Computed values

* monoclinic SrMg$_5$Te$_5$Se [Cm]: DFT-HSE06 excess enthalpy over a mechanical mixture of C2/m SrMg$_5$Te$_6$ and C2/m SrMg$_5$Se$_6$ 13.17 meV per atom
* triclinic SrMg$_5$TeSe$_5$ [P1]: DFT-HSE06 excess enthalpy over a mechanical mixture of C2/m SrMg$_5$Te$_6$ and C2/m SrMg$_5$Se$_6$ 15.67 meV per atom